Calculated properties

compound; system; functional; remark; solute contribution to the specific grain boundary resistance [fΩ m²]; ASR (area-specific resistance) [fΩ m²]; mean electron reflection probability [%]; Landauer conductance per unit cross-sectional area [×10¹⁵ S/m²]
Ti impurity at the fcc Ir Σ9 (114)[1-10] symmetric tilt GB; sitting substitutionally on Ir positions, solute excess counted as 0.8 solute atoms per nm²; LAK + Landauer transport; "the same calculation in r2SCAN missed its lab check on pure metals' clean boundaries; a lower structure may exist; may not be converged"; 0.034; 0.604; 54.9; 0.9083